| crystal | system | theory | remark | result |
|---|---|---|---|---|
| otherwise H-covered Si(001)-2×1 with rebonded SB steps | reaction GeH4(g) → GeH3* + H* (dissociative adsorption) at two neighbouring rebonded atoms at a step's foot (bare Ge and bare Ge), 4.73 nm² cell | r2SCAN+rVV10 | - | d(Ge–Ge) at the TS (bond formed) 3.17 Å; R(H-Ge) in the transition-state geometry, new bond 1.89 Å; TS bond length of the Ge–H bond that is cleaved 1.67 Å; lower limit of the transition-state imaginary frequency 62 cm⁻¹ |
| otherwise H-passivated Ge(001)-2×1 surface | reaction GeH4(g) → GeH3* + H* (dissociative adsorption; GeH3 goes to the Ge atom and H to the Sn atom) at the two atoms of one dimer (bare Ge and bare Sn), lateral cell area of 2.56 nm² | r2SCAN+rVV10 | - | d(Ge–Ge) at the TS (bond formed) 3.07 Å; R(H-Sn) in the transition-state geometry, new bond 1.91 Å; TS bond length of the Ge–H bond that is cleaved 1.94 Å; lower limit of the transition-state imaginary frequency 481 cm⁻¹ |
| dimer-reconstructed Ge(100)-(2×1) surface with each dimer atom capped by one Cl | etch step (*Ge)2GeCl2 → the surface without it + GeCl2(g) (GeCl2 leaving; once the site has reacted with 1 Cl2), A = 1.28 nm² per surface cell | r2SCAN+rVV10 | includes the strain of a crowded layer | Ge-Ge distance at the transition state (a bond that the reaction breaks, shorter of two) 2.92 Å; Ge-Ge distance at the transition state (a bond that the reaction breaks, longer of two) 3.94 Å; lower limit of the imaginary vibrational frequency at the transition state 17 cm⁻¹ |
| H-precovered Si<sub>0.75</sub>Ge<sub>0.25</sub>(001)-(2×1), reaction site excepted, under −1.0% epitaxial strain to match Si | reaction Ge2H6(g) → GeH3* + GeH3* (dissociative adsorption; GeH3 goes to the Ge atom and GeH3 to the Si atom) at the two atoms of one dimer (bare Si and bare Ge), lateral cell area of 2.36 nm² | r2SCAN+rVV10 | one random arrangement of the alloy | d(Ge–Ge) at the TS (bond formed) 2.75 Å; R(Ge-Si) in the transition-state geometry, new bond 2.92 Å; transition-state interatomic distance of the Ge–Ge bond broken in the reaction 2.64 Å; lower limit of the transition-state imaginary frequency 219 cm⁻¹ |